Pd3In in Pmmn, Hg substituting for In, 1 in 8; PBEsol; density of states within about 0.4 eV of the Fermi energy: 0.597 states/eV per atom
(110)-oriented Z-phase CrNTa surface, slab thickness = 8.5 Å; MACE-MPA-0 (machine-learned potential); surface energy γ: 1.90 J m⁻²
(001)-oriented SnTi₂ surface in I4/mmm, slab thickness = 18.0 Å; BEEF-vdW; work function φ: 3.66 eV
L12 AgCu3 in Pm-3m; LDA (remark: doubtful: it includes the strain energy of another functional's geometry); formation energy: 0.10 eV/atom